Computed values

We ran PET-OMat-S (machine-learned potential) on LaSm3N4 (space group Pm-3m) (-1.2% uniaxial strain along [110]) and found that its cell volume per atom is 17 Å^3/atom.
When BaSr2ZnSb2O (space group I4mm) is calculated with DFT (PBEsol), the cell volume per atom is 31 Å^3/atom.
We ran DFT (PBEsol) on MnPd₃Zn₄ (space group P4/mmm) and found that its cell volume per atom is 14 Å^3/atom.
When NaSc₂BiO₆ (space group R3) is calculated with DFT (LDA), the cell volume per atom is 12 Å^3/atom.
When CoAgCu₂Al₆ (space group P3m1) is calculated with PET-OMat-S (machine-learned potential), the cell volume per atom is 15 Å^3/atom.
When Pb2CGe (space group R3m) (+1.5% uniaxial strain along [0001]) is calculated with DFT (PBEsol), the cell volume per atom is 25 Å^3/atom.
When Na₆AsPS₈ (space group Pm) is calculated with DFT (r2SCAN), the cell volume per atom is 26 Å^3/atom.
We ran rev-vdW-DF2 on ordered W₀.₅Mo₀.₅S₀.₅Se₁.₅ (space group P2₁/m) (under 0.5 GPa pressure) and found that its cell volume per atom is 20 Å^3/atom.
When Pb₂IrO₄ (space group I4/mmm) is calculated with DFT (PBEsol), the cell volume per atom is 14 Å^3/atom.
When TiAg6Al5 (space group Cmmm) is calculated with DFT (r2SCAN), the cell volume per atom is 16 Å^3/atom.
We ran DFT (r2SCAN) on CrFe₅Ni (space group R3m) (remark: doubtful) and found that its cell volume per atom is 12 Å^3/atom.
We ran DFT (r2SCAN) on Ti₃AsO₂ (space group P-3m1) and found that its cell volume per atom is 12 Å^3/atom.